rock-salt EuS (Fm-3m): calculated and measured properties

Density. Calculations give 6.1 g/cm³ with DFT (PBE), 6.03 g/cm³ with DFT (r2SCAN), 6.15 g/cm³ with r²SCAN+rVV10, 5.73 g/cm³ with hybrid DFT (HSE06), 6.08 g/cm³ with HSE06+D3 and 6.15 g/cm³ with r²SCAN+D3. Experiment gives 5.75 g/cm³ (cubic, theoretical density), 5.793 g/cm³ (NaCl type, powder, 303 K, X-ray diffraction), 5.7 g/cm³ (cubic) and 5.71 g/cm³ (pycnometry).

TO phonon. Calculations give 216 cm⁻¹ with PBE+D3, 206 cm⁻¹ with r²SCAN+rVV10, 169 cm⁻¹ with hybrid DFT (HSE06), 201 cm⁻¹ with r²SCAN+D4, 176 cm⁻¹ with vdW-DF2, 221 cm⁻¹ with DFT (PBEsol), 213 cm⁻¹ with rev-vdW-DF2, 169 cm⁻¹ with PBE0, 196 cm⁻¹ with DFT (PBE), 196 cm⁻¹ with DFT (r2SCAN), 175 cm⁻¹ with r²SCAN0, 236 cm⁻¹ with DFT-LDA, 206 cm⁻¹ with optB88-vdW and 216 cm⁻¹ with AM05. Experiment gives 186.5 cm⁻¹ (cubic, 2 K, IR measurement), 178 cm⁻¹ (300 K) and 178.4 cm⁻¹ (cubic, IR measurement).

C12. Calculations give 12.4 GPa with r²SCANh, 15.2 GPa with hybrid DFT (HSE06), 10.6 GPa with DFT (PBE), 8.9 GPa with vdW-DF3-opt2, 15.4 GPa with PBE0, 10.1 GPa with HSE06+D3, 8.9 GPa with DFT (PBEsol), 15.5 GPa with LAK, 8.9 GPa with DFT-LDA, 11.6 GPa with RPBE, 9.2 GPa with AM05, 9.9 GPa with BEEF-vdW, 11.2 GPa with DFT (r2SCAN) and 6.8 GPa with PBE+D3. Experiment gives 11 GPa (cubic, 77 K).

Lattice constant a. Calculations give 5.835 Å with DFT (PBE), 5.974 Å with PBE0, 5.989 Å with BLYP, 5.922 Å with revPBE, 5.654 Å with DFT-LDA, 5.781 Å with vdW-DF3-opt2, 5.834 Å with r²SCAN+D3, 5.861 Å with DFT (r2SCAN), 5.753 Å with vdW-DF-cx, 5.977 Å with r²SCAN0, 5.717 Å with DFT (PBEsol), 5.974 Å with hybrid DFT (HSE06), 5.831 Å with optB88-vdW and 5.892 Å with HSEsol. In the lab it is 5.957 Å (NaCl type (B1)).